Calculated properties

We ran classical Monte Carlo in a field (on HSE06's couplings and r2SCAN+U's moments) on Cr2Gd2O7 (I41/a) (couplings: orders-hse06, transition: Curie, tesla: 5) and found that its peak entropy change in 5 T is 6.1 J/(kg K) and its peak entropy change in 5 T per volume is 43 mJ/(cm³ K).
We ran classical Monte Carlo in a field (on HSE06's couplings and r2SCAN+U's moments) on chromium vanadate (Pmn21) (couplings: orders-hse06, transition: Curie, tesla: 5) and found that its peak entropy change in 5 T is 16.9 J/(kg K) and its peak entropy change in 5 T per volume is 79 mJ/(cm³ K).
When Gd2Mn2O7 (Fd-3m) (couplings: orders-hse06, transition: Curie, tesla: 5) is calculated with classical Monte Carlo in a field (on HSE06's couplings and r2SCAN+U's moments), the peak entropy change in 5 T is 14.1 J/(kg K) and the peak entropy change in 5 T per volume is 100 mJ/(cm³ K).